Calculated properties

Task: estimate the a search for surface states (r2SCAN) result for ordered Ga$_{0.5}$Al$_{1.5}$O$_{3}$ in R3, rhombohedral (remark: may differ on a face or cut of like energy).
Answer: calculated part of the gap that surface states fill 2.54 eV, calculated reach of filled surface states into the gap 1.39 eV and calculated reach of empty surface states into the gap 1.15 eV

Q: What does a search for surface states (r2SCAN) give for CaSi4O9 in P21?
A: The calculated part of the gap that surface states fill is 0.16 eV, the calculated reach of filled surface states into the gap is 0.14 eV and the calculated reach of empty surface states into the gap is 0.02 eV.

Task: estimate the a search for surface states (r2SCAN) result for CdBe$_{3}$Te$_{4}$ in I$\bar{4}$2m, tetragonal (remark: may differ on a face or cut of like energy).
Answer: calculated part of the gap that surface states fill 0.22 eV, calculated reach of filled surface states into the gap 0.00 eV and calculated reach of empty surface states into the gap 0.22 eV

Task: estimate the a search for surface states (r2SCAN) result for Al$_{2}$Ge$_{3}$O$_{9}$ in P321, trigonal (face: (1 0 0), atoms: as cut).
Answer: calculated part of the gap that surface states fill 4.40 eV, calculated reach of filled surface states into the gap 1.63 eV and calculated reach of empty surface states into the gap 2.77 eV

Task: estimate the a search for surface states (r2SCAN) result for chalcopyrite cadmium silicon phosphide (remark: may differ on a face or cut of like energy).
Answer: calculated part of the gap that surface states fill 0.35 eV, calculated reach of filled surface states into the gap 0.00 eV and calculated reach of empty surface states into the gap 0.35 eV

Task: estimate the a search for surface states (r2SCAN) result for AgAl$_{3}$AsPS$_{2}$ in Pmc2$_{1}$, orthorhombic.
Answer: calculated part of the gap that surface states fill 0.00 eV and calculated reach of filled surface states into the gap 0.00 eV

Task: estimate the a search for surface states (r2SCAN) result for SrSiO$_{2}$(OH)$_{2}$ in Cc, monoclinic (face: (0 1 0), atoms: as cut).
Answer: calculated part of the gap that surface states fill 1.28 eV, calculated reach of filled surface states into the gap 0.18 eV and calculated reach of empty surface states into the gap 1.10 eV

Task: estimate the a search for surface states (r2SCAN) result for ZnAl$_{4}$As$_{4}$Te in Cmc2$_{1}$, orthorhombic.
Answer: calculated part of the gap that surface states fill 0.30 eV, calculated reach of filled surface states into the gap 0.00 eV and calculated reach of empty surface states into the gap 0.30 eV

Task: estimate the a search for surface states (r2SCAN+rVV10) result for Mg$_{3}$In$_{2}$AlP$_{3}$Se$_{3}$ in Pmn2$_{1}$, orthorhombic.
Answer: calculated part of the gap that surface states fill 0.05 eV, calculated reach of filled surface states into the gap 0.05 eV and calculated reach of empty surface states into the gap 0.00 eV

Q: What does a search for surface states (r2SCAN) give for 2H-silicon (remark: may differ on a face or cut of like energy)?
A: The calculated part of the gap that surface states fill is 0.60 eV.

Task: estimate the a search for surface states (r2SCAN) result for BaAl$_{4}$O$_{7}$ in Pmn2$_{1}$, orthorhombic (face: (1 0 0)) (remark: may differ on a face or cut of like energy).
Answer: calculated part of the gap that surface states fill 1.27 eV, calculated reach of filled surface states into the gap 0.96 eV and calculated reach of empty surface states into the gap 0.31 eV

Q: What does a search for surface states (r2SCAN) give for ZnGa2P2S in Pmn21?
A: The calculated part of the gap that surface states fill is 0.07 eV, the calculated reach of filled surface states into the gap is 0.00 eV and the calculated reach of empty surface states into the gap is 0.07 eV.

Q: What does a search for surface states (r2SCAN) give for ZnAl$_{2}$P$_{2}$S in Pca2$_{1}$, orthorhombic?
A: The calculated part of the gap that surface states fill is 0.02 eV, the calculated reach of filled surface states into the gap is 0.00 eV and the calculated reach of empty surface states into the gap is 0.02 eV.

Q: What does a search for surface states (r2SCAN) give for barium pyroarsenate (Ba$_{2}$As$_{2}$O$_{7}$) in C2/c, monoclinic?
A: The calculated part of the gap that surface states fill is 0.31 eV, the calculated reach of filled surface states into the gap is 0.31 eV and the calculated reach of empty surface states into the gap is 0.00 eV.

Q: What does a search for surface states (r2SCAN) give for ZnBe$_{2}$N$_{2}$ in P$\bar{3}$m1, trigonal?
A: The calculated part of the gap that surface states fill is 1.06 eV, the calculated reach of filled surface states into the gap is 0.00 eV and the calculated reach of empty surface states into the gap is 1.06 eV.

Q: What does a search for surface states (r2SCAN) give for Mg$_{5}$Zn$_{2}$O$_{7}$ in Pmmn, orthorhombic (remark: may differ on a face or cut of like energy)?
A: The calculated part of the gap that surface states fill is 0.22 eV, the calculated reach of filled surface states into the gap is 0.00 eV and the calculated reach of empty surface states into the gap is 0.22 eV.

Task: estimate the a search for surface states (r2SCAN+rVV10) result for Be4TeSe3 in Pmn21 (remark: may differ on a face or cut of like energy).
Answer: calculated part of the gap that surface states fill 0.23 eV, calculated reach of filled surface states into the gap 0.00 eV and calculated reach of empty surface states into the gap 0.23 eV

Task: estimate the a search for surface states (r2SCAN) result for InGaAl2Te6 in P1 (remark: may differ on a face or cut of like energy).
Answer: calculated part of the gap that surface states fill 0.00 eV, calculated reach of filled surface states into the gap 0.00 eV and calculated reach of empty surface states into the gap 0.00 eV

Task: estimate the a search for surface states (r2SCAN+rVV10) result for MgBe$_{2}$Te$_{3}$ in Cc, monoclinic (remark: may differ on a face or cut of like energy).
Answer: calculated part of the gap that surface states fill 0.20 eV, calculated reach of filled surface states into the gap 0.00 eV and calculated reach of empty surface states into the gap 0.20 eV